compound, symmetry, case, functional, remark, result
amorphous Al2O3 film surface with an areal OH density of 7.2/nm², -, "reaction C2H3O2* + H* → AcOH at a full inhibitor layer of acetic acid (bound by AcOH + OH* → C2H3O2* + H2O; 5.4 per nm²), 1.11 nm² surface unit cell", optB88-vdW//r2SCAN+rVV10, r2SCAN+rVV10 missed its lab check on layers' densities and losses; an unconfirmed saddle; one patch of a glass that a learned potential made; the slab has a lower form, barrier height 1.64 eV
"bare Ge(100), with buckled dimers (p(2×2))", -, "etch step CH2F2(g) → CH2F (on 1 Ge) + F (on 1 Ge) (CH2F2 breaking its C-F bond), 1.28 nm² cell", r2SCAN+rVV10, -, barrier ZPE correction (referenced to the adsorbed initial state) -0.07 eV; ZPE correction to E_TS (referenced to the separated reactants) -0.05 eV; ΔZPE for reactant adsorption 0.02 eV; ZPE(product) − ZPE(separated reactants) -0.03 eV
the gas-phase ion-pair formation e⁻ + Si(OtBu)2 → Si(OtBu)⁺ + OtBu⁻ + e⁻, -, -, ωB97M-V//ωB97X-D3(BJ), not checked against measurements, thermochemical threshold at 0 K 8.76 eV
NH2 on Ru(0001) with 5.9 preadsorbed O atoms per nm², -, 1.02 nm² surface supercell, r2SCAN+rVV10//rev-vdW-DF2, the same calculation in rev-vdW-DF2 missed its lab check on clean surfaces, "formation energy (reference species: NH3(g), H2(g)) -0.49 eV; ΔΔE_ads vs. clean surface (positive = weaker binding) 0.32 eV"
O interstitial in amorphous Ga-Zn-O (Ga:Zn = 1:5), -, "Fermi level at the CBM, chemical potential set by ½O2, site forming a peroxide-type O–O dimer in the 0 charge state, with Zn neighbors at 2.03 and 2.04 Å from one atom and 1.90 and 2.16 Å from the other", DD-PBE0, "a learned potential made the glass; not checked against measurements, and a related check on crystals missed; a single hole may be bound too weakly; one site in one model", "E_form, charge state -1 -0.84 eV"
"(Mg, Sn)-codoped AlN in the rocksalt structure (12.5% and 12.5% of cation sites, respectively)", -, "stress-free, Al36Mg6Sn6N48 SQS supercell, one configuration", GGA-PBEsol, not checked against measurements, a-axis length 4.162 Å
indium cluster (n = 2) on a bare AlN(10-10) substrate, -, "minimum-energy configuration found, non-reacted with the surface", HSE06+D3(BJ)//r2SCAN+rVV10, the same calculation in r2SCAN+rVV10 missed its lab check, binding energy per atom relative to free atoms (positive = bound) 2.33 eV
a-Al2O3 between two TiN(001) contacts (5.2 extra O/nm²), -, "interstitial N (1.0 Å outside the electrode's outer plane; nearest its centre are N at 0.0 Å, N at 1.3 Å and Al at 1.9 Å) in a stack", PBEsol on r2SCAN geometries, "atoms' shifts narrowly missed their lab check; one small model of the interface; the stack has a lower, rebuilt form; includes a wider rearrangement of the stack; atoms move off their sites", "initial-state O 1s XPS shift produced by the defect at a single atomic site 2.8 Å from its center 0.20 eV; initial-state N 1s XPS shift produced by the defect at a single atomic site 2.8 Å from its center -0.03 eV; defect-induced ΔE_B(O 1s) (initial state, one atom 2.9 Å from the defect center, lower of 2 distinct values there) -0.12 eV; defect-induced ΔE_B(O 1s) (initial state, one atom 2.9 Å from the defect center, higher of 2 distinct values there) -0.05 eV; initial-state Ti 2p XPS shift produced by the defect at a single atomic site 3.0 Å from its center -0.45 eV; initial-state N 1s XPS shift produced by the defect at a single atomic site 3.2 Å from its center -0.41 eV"
RuAl(110) + 23.9 F/nm² (adsorbed on the bare surface), -, surface unit cell of 1.00 nm², rev-vdW-DF2//r2SCAN+rVV10, "a rebuilt layer, which a real surface needn't reach; r2SCAN+rVV10 missed its lab check on level shifts; r2SCAN+rVV10's magnetism here may be an artefact", work function 6.49 eV; work function change upon surface modification 1.56 eV
NiSi2, Fm-3m, Sc on Ni's site, r²SCAN, not checked against measurements, "diagonal component of the isotropic elastic dipole tensor, P_11 = P_22 = P_33 (positive for lattice expansion) 22.5 eV"
aqueous ligand substitution [SiO(OH)3]⁻ + C2H4O3 → [Si(C2H2O3)(OH)3]⁻ + H2O, -, "ligand, in any protonation state: glycolate", ωB97M-V/SMD//B3LYP-D4 with 12 explicit outer waters, "not checked against measurements, and ωB97M-V/SMD's mean absolute error on binding constants is 1.8 log units", logarithmic equilibrium constant log K at 25 °C 4.7; ΔG°_rxn(25 °C) -26.8 kJ mol⁻¹
sinoite (Si2N2O), -, "F_O–V_Si complex, charge -2, spin 1/2, about C1 symmetry, nucleus: O with 2 Si at 1.61 to 1.63 Å, 2.78 Å from the atom with the most spin", DD-PBE0 on HSE06 geometries, -, ¹⁷O A_iso 3.39 MHz; uniaxial hyperfine constant b of the oxygen-17 nucleus (A∥ = a + 2b) 0.20 MHz; ¹⁷O quadrupole coupling constant -5.48 MHz; integrated spin magnetization in the atom's Voronoi volume -0.002 electrons
inward diffusion of O at the Nb(110) surface, -, "1.6 O atoms/nm², from its most stable site on the surface to that up to 2.15 Å deep", RPBE on rescaled rev-vdW-DF2 geometries, -, zero-point-exclusive overall barrier height 1.88 eV
bare TiN(100) versus amorphous SiO2 with 4.1 OH per nm², -, "initial uptake of (cyclopentadienyl)trimethoxohafnium with no inhibitor, precursor pressure of 10 Pa", transition-state theory on r2SCAN+rVV10 (no better than guessing on published processes), "this method missed its lab check on sticking probabilities; first steps on ideal surfaces, not a film's selectivity; one patch of a glass that a learned potential made; the slab has a lower form; this approach missed its lab check on selectivity; uptake on TiN(100) may be too high", log10 of the uptake rate on TiN(100) over that on SiO2 at 150 °C 0.0; log10 of the uptake rate on TiN(100) over that on SiO2 at 250 °C 0.0; log10 of the uptake rate on TiN(100) over that on SiO2 at 350 °C 0.6
bare (110) face of tungsten, -, "reaction Hf(NMe2)4 → C8H23HfN4* + H* (by C-H scission; Hf(NMe2)4 = tetrakis(dimethylamido)hafnium) at a full inhibitor layer of acetic acid (bound by AcOH → C2H3O2* + ½ H2; 7.4 per nm²), less one molecule per cell,, lateral cell area 1.48 nm², under 10 Pa of gas", transition-state theory on r2SCAN+rVV10, "not checked against measurements; a product has no bond to the surface, and might desorb; with estimated vibrations", common logarithm of the rate coefficient for the reverse process (per second) at 250 °C 5.1
bare TiN(100), -, "reaction Mo(PhEt)2 → Mo(PhEt)* + PhEt* (Mo(PhEt)2 = bis(ethylbenzene)molybdenum) at a full inhibitor layer of butanethiol (bound by BuSH → C4H9S* + ½ H2; 5.6 per nm²), 1.78 nm² cell", optB88-vdW//r2SCAN+rVV10, "not checked against measurements; a structure isn't fully relaxed; from a constrained structure, not a true saddle; the inhibitors move aside, over an unknown barrier; the reference layer relaxed to a lower form", "apparent barrier (transition state vs. separated reactants) 9.21 eV; transition-state destabilization by the inhibitor (positive if raised), inhibited minus uninhibited surface at their respective best sites 9.37 eV"